First-principles data

K<sub>2</sub>NaCrF<sub>6</sub> [P4/mmm, tetragonal] by r²SCAN+U -> formation energy -2.98 eV atom⁻¹
ZrIr [Cmcm, orthorhombic], spin polarisation off by r²SCAN -> computed band gap E<sub>g</sub> 0.00 eV
Fe<sub>4</sub>Co<sub>3</sub>Ir [Im-3m, cubic], double counting: fixed, kelvin: 600 by PBEsol+DMFT at 600 K with a fixed double counting -> DMFT magnetic-ion character of the band-edge states (lesser of the two edge values, 0 if there is no gap or a broad band defines it) 0.0 %
SiB<sub>6</sub>O<sub>11</sub> [C2, monoclinic], compare: mixture by GGA-PBE -> PBE band gap 6.27 eV